AgBC4N4 in P-43m, +1.6% biaxial strain in the (001) plane, other dimensions held / HSE / calculated smallest direct gap 6.248 eV / median energy of the optical transitions 10.76 eV / energy relative to the unstrained cell 1.474 meV/atom / mean in-plane stress, positive in tension 0.938 GPa
NbIr2Ni in No. 63 / MACE-MPA-0 (machine-learned potential) / formation energy -0.47 eV/atom
La2Dy2Ge2O in I4/mmm / HSE / net magnetic moment 1.25 μB/atom
BaPbUCoO6 in I-4m2 / r²SCAN (remark: doubtful) / volume 14.3 Å³/atom